First-principles data

La4Ag3Cu (space group P4/mmm) by PET-OMAD-S (machine-learned potential) -> lowest optical phonon frequency at Γ (imaginary shown as negative) 32.66 cm⁻¹
Ta2NbP3 (space group R32) by PET-OMAD-S (machine-learned potential) -> lowest optical phonon frequency at Γ (imaginary shown as negative) 140.6 cm⁻¹